Calculated properties

Calculations on conduction-band electrons in MgAl2GeN4 [I-42m] with r2SCAN + SOC yield a S (600 K, doping 1e+18 cm⁻³) of -504 uV/K, a S (600 K, doping 1e+19 cm⁻³) of -315 uV/K, a S (600 K, doping 1e+20 cm⁻³) of -170 uV/K and a S (600 K, doping 1e+21 cm⁻³) of -61 uV/K.
With r2SCAN + SOC, we obtain for conduction-band electrons in Cu2HfS3 [P2_1/m] (remark: The undoped crystal's own electrons and holes change the coefficient by 10 μV/K or more up to 10¹⁸ per cm³ at 600 K and up to 10¹⁹ at 900 K, and the second set's often at heavier doping and lower temperature too. Those values hang on the gap, and on giving electrons and holes the same relaxation time. r2SCAN usually makes a gap too narrow. HSE06 gives these bands a gap of 1.40 eV) a S (600 K, doping 1e+18 cm⁻³) of -618 uV/K, a S (600 K, doping 1e+19 cm⁻³) of -473 uV/K, a S (600 K, doping 1e+20 cm⁻³) of -275 uV/K and a S (600 K, doping 1e+21 cm⁻³) of -74 uV/K.
Calculations on conduction-band electrons in γ-GaSe with r2SCAN + SOC yield a S (600 K, doping 1e+18 cm⁻³) of -616 uV/K, a S (600 K, doping 1e+19 cm⁻³) of -420 uV/K, a S (600 K, doping 1e+20 cm⁻³) of -238 uV/K and a S (600 K, doping 1e+21 cm⁻³) of -86 uV/K.
Calculations on electrons in MgHfO3 [R-3] with r2SCAN + SOC yield a S (600 K, doping 1e+18 cm⁻³) of -825 uV/K, a S (600 K, doping 1e+19 cm⁻³) of -627 uV/K, a S (600 K, doping 1e+20 cm⁻³) of -428 uV/K and a S (600 K, doping 1e+21 cm⁻³) of -227 uV/K.